Computed values

Q: What does PBEsol ΔSCF on r2SCAN geometries give for La on Zr's site next to a vacancy of O in ZrSiO4 [I41/amd] (charge +1, atom: Zr with 7 O at 2.05 to 2.41 Å, 2.5 Å from the defect) (remark: such values missed their lab check, which had only other elements)?
A: The Zr 3d core-level shift relative to the perfect crystal is 0.47 eV.

Q: What does HSE06 ΔSCF on r2SCAN geometries give for a N$_{O}$-Ti$_{Zr}$ pair in monoclinic zirconium(IV) oxide (charge -1, on the O site with 4 Zr at 2.15 to 2.27 Å, atom: Zr with 6 O at 2.06 to 2.28 Å and 1 N at 2.17 Å, 2.2 Å from the defect) (remark: such values missed their lab check, which had only other elements)?
A: The Zr 3d core-level shift relative to the perfect crystal is -0.65 eV.

Q: What does r2SCAN ΔSCF give for a C$_{O}$-La$_{Hf}$ pair in ordered Hf$_{0.5}$Zr$_{0.5}$O$_2$ [Pc] (polar orthorhombic phase, Hf and Zr in alternate (001) planes, charge +1, on the O site with 2 Hf at 2.12 to 2.24 Å and 2 Zr at 2.15 to 2.26 Å, atom: Zr with 6 O at 2.04 to 2.22 Å and 1 C at 2.36 Å, 2.4 Å from the defect) (remark: such values missed their lab check, which had only other elements)?
A: The Zr 3d core-level shift relative to the perfect crystal is -0.49 eV, the Zr 3d BE shift due to initial-state effects, relative to the perfect lattice is -0.23 eV and the screening contribution to the Zr 3d binding-energy shift with respect to the pristine crystal is -0.26 eV.

Task: estimate the PBEsol ΔSCF on HSE06 geometries result for a Zr atom (bonded to 7 O at 2.08 to 2.23 Å; 2.2 Å from the defect's centre; 4.0 Å into the amorphous ZrO2 from the interface) at an O vacancy (charge +2; 4.1 Å into the amorphous ZrO2 from the interface) in a stack of amorphous Al$_2$O$_3$ capped with amorphous ZrO$_2$ (remark: atoms' shifts narrowly missed their lab check; one small model of the interface; includes a wider rearrangement of the stack).
Answer: Zr 3d core-electron binding energy shift (ΔCEBE), zeroed at the interior average of the amorphous ZrO$_2$ film without the defect 0.44 eV, zirconium 3d chemical shift excluding final-state screening, referred to the average photoemission line inside the amorphous ZrO$_2$ film without the defect 0.49 eV and total minus initial-state Zr 3d BE shift, both measured from the mean line inside the amorphous ZrO$_2$ with the defect absent -0.05 eV